With DFT (PBEsol), we obtain for GaIn4As3P2 (R3m) (at 3 GPa) (remark: without LO-TO splitting) a highest phonon wavenumber at q = 0 (without LO–TO splitting) of 337 1/cm.

With optB88-vdW, we obtain for TaZrCGe (P-6m2) a calculated band-gap energy of 0.0 eV.

With r²SCAN+SOC, we obtain for V2Al3 (C2/m) a volume of 14 Å^3/atom.

With DFT (PBEsol), we obtain for NaGaSiO4 (I-4) (remark: without LO-TO splitting) a highest phonon wavenumber at q = 0 (without LO–TO splitting) of 910 1/cm.

With MS0, we obtain for Cs2Na2HfTe4 (C222) a hole effective mass (harmonic mean over directions) of 1.035 m_0.

Calculations on TaNbGe (I4mm) (constrained to the TaNbSn lattice) with r²SCAN+SOC yield a calculated band-gap energy of 0.0 eV.

With HSE06 hybrid DFT, we obtain for MgAu2SnSe3Te (Cm) a formation energy of -0.4 eV atom⁻¹.

With r2SCAN meta-GGA, we obtain for Ni2Si (Fm-3m) a mass per unit volume of 6.629 g cm⁻³, an average distance from each atom to its closest neighbor of 2.279 angstrom, an a of 5.263 angstrom and an average distance from the Ni site to its 4 nearest neighbors of 2.279 angstrom. In the lab, Ni2Si (orthorhombic, Pnma) shows a density of 7.4 g/cm³ (298 K).